Computed values

InSbSSe2 [P3m1], +3% shear strain between [11-20] and [1-100] by rVV10 -> minimum optical phonon frequency ω_min at the Γ point (imaginary modes negative) 31.38 cm^-1
CuAu2PdIn [P3m1] by r2SCAN meta-GGA (remark: doubtful: this method may have relaxed the cell to another structure than the given one) -> minimum optical phonon frequency ω_min at the Γ point (imaginary modes negative) 53.24 cm^-1